Simulation summary

rev-vdW-DF2 predicts that BBB on Ru(0001) has a closest B(ads)–Ru(surf) contact of 2.01 Å and a r(B–B) within the adsorbate of 1.68 Å.
rev-vdW-DF2 predicts that B2H6 on unpassivated RuAl(110) (molecularly adsorbed at 1.00 per nm²) (remark: at best metastable, as a reacted form is lower in r2SCAN+rVV10) has a shortest bond length between an B atom of the adsorbate and an Ru atom of the surface of 2.23 Å.